Calculated properties

crystal; symmetry; case; method; computed direct band gap [eV]
cubic dipotassium monosulfide (K₂S); #225; at p = 6 GPa; GW (G₀W₀@PBE); 5.194